When the reaction Mo((CH3)3CN)2(N(CH3)2)2* + O* → Mo((CH3)3CN)2(CH3NCH2)(N(CH3)2)* + OH* on Mo(110) is calculated with r2SCAN+rVV10//rev-vdW-DF2 (remark: this method puts whole depositions too far uphill), the energy change of the surface reaction, each species adsorbed on its own is 0.21 eV. We ran r2SCAN+rVV10//rev-vdW-DF2 on AlCl* + H* → Al* + HCl* on the Rh(111) surface (remark: this method puts whole depositions too far uphill; the slab's lower magnetic state isn't used) and found that its energy change of the surface reaction, each species adsorbed on its own is 2.21 eV. We ran optB88-vdW//rev-vdW-DF2 on SiH2SiH2(ads) → 2 SiH2(ads) on IrSi(011) (Si termination, cell axes b < a < c) (remark: not checked against measurements; an adsorbate has partly split; a pose with a barely broken bond is lower) and found that its energy change of the surface reaction, each species adsorbed on its own is -0.81 eV. When the reaction CH2C(C)CH2* → CH2C(C)CH* + H* on Ru(0001) is calculated with optB88-vdW//rev-vdW-DF2 (remark: not checked against measurements), the energy change of the surface reaction, each species adsorbed on its own is 0.21 eV. We ran optB88-vdW//r2SCAN+rVV10 on the reaction O-[C5H13O2Si]* + MoF6 → O-MoF5* + [C5H13O2Si]F at a full inhibitor layer of trimethoxy(propyl)silane (bound by Si(nPr)(OMe)3 + H* → SiC5H13O2* + CH4O; 2.8 per nm²) on amorphous SiO2 film surface with an areal OH density of 4.1/nm² (1.45 nm² periodic slab model) (remark: not checked against measurements; one patch of a glass that a learned potential made; the slab has a lower form) and found that its E(adsorbed products) − E(separated reactants) is -0.14 eV and its overall reaction energy, separated reactants to separated products is 0.41 eV. We ran optB88-vdW//r2SCAN+rVV10 on the reaction O-H* + Ru(tmm)(CO)3 → O-Ru(CO)3(tmm·H)* (Ru(tmm)(CO)3 = tricarbonyl(trimethylenemethane)ruthenium) on native oxide of molybdenum, modeled as amorphous MoO3 with 4.1 OH per nm² (1.46 nm² periodic slab model) (remark: not checked against measurements; one patch of a glass that a learned potential made) and found that its E(adsorbed products) − E(separated reactants) is -1.44 eV. We ran r2SCAN+rVV10//rev-vdW-DF2 on the reaction Rh(acac)2* + H* → Rh(acac)* + Hacac* on Al/Rh-terminated RhAl(110) (Hacac: acetylacetone (enol), acac: acetylacetonate) (remark: this method puts whole depositions too far uphill) and found that its energy change of the surface reaction, each species adsorbed on its own is 0.44 eV. We ran optB88-vdW//rev-vdW-DF2 on the reaction H2O* + F* → HF* + OH* on Ir(211) (remark: not checked against measurements) and found that its energy change of the surface reaction, each species adsorbed on its own is 0.13 eV.